Calculated properties

r2SCAN on HSE06 geometries predicts that C incorporated on the B sublattice paired with a H interstitial in h-BN (P6_3/mmc) (at the measured lattice, charge +1, spin 1/2, about C3v symmetry, nucleus: B with 3 N at 1.44 to 1.47 Å, 2.37 Å from the atom with the most spin, mean of 3 alike) (remark: this charge is never the stable one) has a quadrupole coupling eQVzz/h of ¹¹B of 3.73 MHz and a net spin on the atom (in its Voronoi cell) of 0.003 electrons.